When the wet chemical oxidation of the Ge-Si bond in SiGe (cluster model GeH3-SiH3) by ClO⁻ in water (single-step oxidation in 1 M etchant, 3 extra water molecules treated explicitly) is calculated with ωB97M-V/C-PCM//B3LYP-D4 (remark: this method missed its lab check; only the oxidant's O transfer was searched, and its Cl transfer may be much faster; ωB97M-V's barriers for Ge and SiGe are far above those from measured etch rates), the Gibbs free energy barrier at 25 °C (largest rise from the reactants or any preceding minimum) is 58.8 kJ/mol and the log₁₀(k_TST/s⁻¹) per bond (25 °C, [etchant] = 1 M) is 2.5.
When the reaction Ir(EtCp)(chd)* → Ir(cyclo[C(CHCH3)CHCHCHCH])(chd)* + H* on Ir(211) precovered with 7.7 CO per nm² (1.82 nm² cell, chd: 1,3-cyclohexadiene) is calculated with r2SCAN+rVV10//rev-vdW-DF2 (remark: the same calculation in rev-vdW-DF2 missed its lab check on clean surfaces' barriers; the barrier may be far too high, as the path may not begin at the reactant's lowest pose; the clean surface's value is doubtful; it binds differently on the clean surface), the change in transition-state energy from the clean surface, with both energies relative to the gas is 3.53 eV.
We ran ωB97M-V//ωB97X-D3(BJ) on the gas-phase dissociation As(NEt2)2(OH)⁻ → As(NEt2)2⁻ + OH (remark: not checked against measurements; the ion is at best metastable) and found that its energy of dissociation at 0 K is 2.15 eV.
When the reaction Mo(cyclo[CCHCHCHCH])(Cp)* → Mo(Cp)* + cyclo[CCHCHCHCH]* on Si-terminated hexagonal MoSi2(10-11) is calculated with RPBE//rev-vdW-DF2 (remark: this method puts whole depositions too far uphill), the ΔE of reaction with adsorbates at infinite separation is -0.30 eV.
We ran transition-state theory on r2SCAN+rVV10 on the etch step *RuO3 + *F → RuO3F(g) (the Ru is an adatom, and takes F from the terrace) on (10-10) surface of ruthenium carrying 1.1 F per nm² on the terrace (0.92 nm^2 surface supercell) (remark: not checked against measurements; r2SCAN+rVV10's magnetism here may be an artefact; the products lie above the transition state) and found that its log10 of the rate constant of crossing the barrier in s⁻¹ from the start of the path, 25 °C is 7.3, its log10 of the rate constant of crossing the barrier in s⁻¹ from the start of the path, 250 °C is 9.6 and its log10 of the rate constant of crossing the barrier in s⁻¹ from the start of the path, 600 °C is 10.8.
We ran HSE06 on r2SCAN geometries on an O atom (bonded to 2 Ga and 1 Zn; 2.61 Å from the defect) at an O vacancy (charge 0; the missing O was bonded to 2 Ga and 2 Zn; nearest metals Ga at 1.5 Å, Zn at 1.5 Å, Ga at 1.9 Å, Zn at 2.9 Å and Ga at 3.5 Å) in amorphous Ga-Zn-O with Ga:Zn = 1:2 (remark: such values missed their lab check; a learned potential made the glass) and found that its C_Q (e²qQ/h) of ¹⁷O is 6.05 MHz.
When the reaction SiH3CH3* → CH3* + SiH3* on Co/Si-terminated CoSi(100) precovered with 8.5 Cl per nm² (1.17 nm² cell) is calculated with RPBE//rev-vdW-DF2 (remark: the saddle has no imaginary mode on a rigid slab; the layer rearranges into a higher form than its reference, and a lower one may exist), the apparent activation energy relative to the gas-phase reactant is 4.12 eV.
When an extra Mo atom in amorphous SiOₓ with x = 1.75 (charge +3, mean over cells' lowest sites) is calculated with r2SCAN meta-GGA (remark: the glass is a bond-switching model), the total magnetization is 3 μ_B.
When a recoiling In atom in InP in F-43m (bonded to 4 P, 144-atom cell at 0 K, kicked along [0.27 -0.77 1], 48° from pointing at a bonded neighbour, on a line that passes 1.0 Å from the In atom 4.0 Å ahead, one trajectory after a recoil of 15.7 eV) is calculated with RPBE on r2SCAN geometries (remark: not checked against measurements), the maximum potential energy along the trajectory relative to the perfect crystal is 10.93 eV.
We ran DD-r2SCAN on tungsten replacing hafnium complexed with yttrium replacing hafnium in monoclinic HfO2 in P21/c (most stable geometry for each charge state) (remark: not checked against measurements) and found that its lowest principal value of the force dipole tensor at defect charge q = +1, Fermi level at the top of the valence band (positive when it dilates the crystal) is -1.7 eV, its middle eigenvalue of the elastic dipole tensor, charge state +1, EF at the valence band maximum (positive for lattice expansion) is 1.9 eV and its most positive principal value of the elastic dipole tensor for charge state +1, Fermi level pinned at the VBM (positive for an expansive defect) is 4.1 eV.
When W migration by the vacancy mechanism in OsAl in Pm-3m (starting from W on Os's site and a vacancy of Os, whose lowest pair has W moved to Al's site) is calculated with r2SCAN meta-GGA, the net atomic charge of W from Bader analysis, lowest-energy state is 0.72 e, the W magnetic moment in the lowest-energy configuration is 0 μ_B, the relaxation volume Ω_rel of the lowest-energy state is 3.2 Å³, the d_min(W-Os) in the lowest-energy configuration is 2.54 Å and the d_min(W-Al) in the lowest-energy configuration is 2.72 Å.
When technetium replacing germanium in argutite (GeO2) (total spin moment of 3 μB in the 0 charge state and 2 μB in the -1 charge state) is calculated with HISS (remark: this method missed its lab check), the (0/-) thermodynamic transition level above the valence band edge is 4.09 eV and the (0/-) thermodynamic transition level below the conduction band edge is 0.95 eV.